According to PBEsol on HSE06 geometries, the Ca–S complex ($\mathrm{Ca_{Al}}$–$\mathrm{S_{N}}$) in AlN (charge +1, spin 1/2, about Cs symmetry, nucleus: Al with 4 N at 1.87 to 1.90 Å, 4.51 Å from the atom with the most spin, mean of 2 alike) (remark: the isotropic part lacks core polarization) has an isotropic ²⁷Al hyperfine coupling a of -0.09 MHz and an axial ²⁷Al hyperfine coupling b (A∥ = a + 2b) of 1.84 MHz.